DFT results

Within DFT (PBEsol), PdNiGe₂ [Pmn2₁] is found to have an a-axis lattice constant of 3.485 Å, a b lattice parameter of 5.574 Å and a c of 5.989 Å. Within PBE+D3(BJ), W2Mo2Te5Se3 [Cm] is found to have an a-axis lattice constant of 27.53 Å, a b lattice parameter of 3.414 Å, a c of 5.894 Å and a lattice angle β of the conventional cell of 101.3 °.